{"formula": "amorphous form of InGaZnO4", "case": "Ga atom (bonded to 5 O; to 4 O without the defect; 2.48 Å from the defect) at interstitial H (charge -1; as a hydroxyl; nearest metals Ga at 2.5 Å, Zn at 2.7 Å, In at 3.0 Å, In at 3.2 Å and Zn at 3.6 Å)", "xc": "LAK on r²SCAN geometries", "remark": "such values missed their lab check; a learned potential made the glass; metals trap two of the electrons, and in HSE06 such forms are almost never as stable as charge +1; includes a lasting rearrangement of the glass", "gallium-71 quadrupolar coupling C_Q [MHz]": 21.3}